DFT results

YCu3O2(SeO3)2Cl (space group #59) | r2SCAN meta-GGA | 300 K effective density of valence-band states NV 5.6e+19 cm⁻³ | energy separation to the next valence band of the same spin 0.25 eV | separation of the valence-band edges of the two spin channels 0.18 eV
UVF6 (space group #225) | r²SCAN+U | 300 K effective density of valence-band states NV 1.4e+21 cm⁻³ | energy separation to the next valence band of the same spin 0.00 eV
Rb3Sr2NpO6 (space group #12) | r2SCAN meta-GGA | 300 K effective density of valence-band states NV 8.5e+20 cm⁻³ | energy separation to the next valence band of the same spin 0.50 eV | separation of the valence-band edges of the two spin channels 2.09 eV
Na2MnGeF6 (space group R3) | r²SCAN+U | 300 K effective density of valence-band states NV 9e+19 cm⁻³ | energy separation to the next valence band of the same spin 0.69 eV | separation of the valence-band edges of the two spin channels 0.92 eV